First-principles data

At the r2SCAN level, the Mg-Ti-Rh compound Mg$_{3}$TiRh$_{4}$ (P4/mmm, No. 123) shows a V/N of 14.6 Å³/atom. According to r2SCAN, the Ti-Zn-Ga compound Ti$_{11}$Zn$_{9}$Ga$_{4}$ (Cmmm, No. 65) has a V/N of 15.5 Å³/atom. According to r²SCAN+U, Ba2ZrMoO6 (I4/mmm) has a V/N of 14.2 Å³/atom. According to r2SCAN, Ba$_{6}$RhAu$_{2}$S (barium rhodium gold sulfide) (R3, No. 146) has a V/N of 41.2 Å³/atom.